DFT results

Au2CaCd [Fm-3m], on the lattice of CaPd2Cd | LDA (VWN) | calculated band gap 0.00 eV
F3Lu [P-3c1] | HSE06@PBE | calculated band gap 10.82 eV
Al2Ga5InSe8 [P3m1], +3% biaxial strain in the (0001) plane | HSE06@PBE | calculated band gap 0.91 eV
NbS2Se2W [P-6m2], +2% biaxial strain in the (0001) plane | PBE+D3(BJ) | calculated band gap 0.00 eV
TiGeSi2O8 [P3m1], at 20 GPa | HSEsol | calculated band gap 6.28 eV
Zn5SSe2Te2 [Imm2], -2.4% uniaxial strain along [100], other dimensions held | DFT-LDA | calculated band gap 0.80 eV
rocksalt ClCs [Fm-3m], +1% uniaxial strain along [110] | r2SCAN meta-GGA | calculated band gap 5.50 eV [lab value: unstrained ClCs (Pm-3m): band gap 8.3 eV]
SnPbHf2O6 [Amm2] | PBE0@PBE | calculated band gap 4.02 eV
Hf2Ti6CN3 [C2/m], -4.5% uniaxial strain along [100], other dimensions held | DFT (PBEsol) | calculated band gap 0.00 eV
MgPbTe4Zn2 [P-4m2] | PBE+D3(BJ) | calculated band gap 0.77 eV
Mo2N5W3 [Cm], -0.5% biaxial strain in the (100) plane | WC | calculated band gap 0.00 eV
CO4Si [Cmmm], at 4 GPa | SCAN | calculated band gap 2.61 eV
Hg2SeTe [R3m], at 3 GPa | SCAN | calculated band gap 0.00 eV
Al5GaSb6 [Pm], +3.38% shear strain between [010] and [100] | HSE06@PBE | calculated band gap 1.30 eV
O6Pb2SnTi [P4/mmm] | HSE06 hybrid DFT | calculated band gap 3.03 eV
alpha-cristobalite O2Si [P4_12_12], -2% uniaxial strain along [001] | GLLB-SC | calculated band gap 9.79 eV [lab value: unstrained O2Si (phase not stated): band gap 9.0 eV (300 K)]